{"compound": "C₁/h-BN monolayer (single adatom)", "method": "r2SCAN+rVV10", "distance to the closest B atom at the transition state for the easiest surface hop [Å]": 1.53, "adatom z coordinate at the saddle point of the easiest hop, with the clean surface's topmost atom at z = 0 [Å]": 1.63, "Bader charge at the saddle point of the lowest-barrier hop [e]": -0.49, "unsigned Hirshfeld spin moment of the adatom in the transition state for the easiest hop [Bohr magnetons]": 0.00}